DFT results

## alpha-alumina, (Y_Al + Zr_Al) complex, charge -1, spin 1, about C1 symmetry, nucleus: Al with 6 O at 1.73 to 2.05 Å, 3.64 Å from the atom with the most spin
hybrid DFT (HSE06) results
e²qQ/h of ²⁷Al: -11.1 MHz
η_EFG: 0.31
integrated spin magnetization in the atom's Voronoi volume: 0.004 electrons
s-orbital spin population in the atom's PAW sphere: 0.002 electrons
spin-up minus spin-down p occupation in the atom's PAW sphere: 0.002 electrons
atomic d spin population ρd (PAW sphere): 0.001 electrons

## zircon (ZrSiO4), (Al_Si + Al_Si) complex, charge -1, spin 1/2, about Cs symmetry, nucleus: Al with 4 O at 1.73 Å, part of the defect, 3.3 Å from the atom with the most spin
DD-PBE0 on HSE06 geometries results
remark: this charge is never the stable one
e²qQ/h of ²⁷Al: -9.71 MHz
integrated spin magnetization in the atom's Voronoi volume: -0.001 electrons

## HZO (Pc), (Al_Zr + N_O) complex, polar orthorhombic phase, Hf and Zr in alternate (001) planes, charge -1, spin 1/2, on the O site with 1 Hf and 2 Zr at a mean 2.11 Å, about C1 symmetry, nucleus: Al with 5 O at 1.92 to 2.06 Å and 1 N at 1.97 Å, part of the defect, 1.97 Å from the atom with the most spin
PBEsol on HSE06 geometries results
e²qQ/h of ²⁷Al: -6.19 MHz
integrated spin magnetization in the atom's Voronoi volume: -0.002 electrons

## h-BN (P63/mmc), Al on B's site, at the measured lattice, charge -1, spin 1/2, about Cs symmetry, nucleus: Al with 3 N at 1.78 to 1.79 Å, part of the defect, 2.42 Å from the atom with the most spin
DD-PBE0 on HSE06 geometries results
remark: this charge is never the stable one
e²qQ/h of ²⁷Al: 9.56 MHz
integrated spin magnetization in the atom's Voronoi volume: 0.243 electrons